Computed values

Q: What does PBEsol+DMFT give for MnPdO4 [C2/m, #12]?
A: The calculated band-gap energy is 1.83 eV.

Task: estimate the PBEsol result for scheelite-type zirconium germanate (-1% (001) biaxial strain) (remark: doubtful).
Answer: harmonic mean of the directional hole effective masses 1.444 m0